Computed values

Calculations on SrCaGe2N2 in P21/m (m/n superlattice, m = 2, n = 2) with r2SCAN yield a volume per atom of 17.2 Å³ per atom.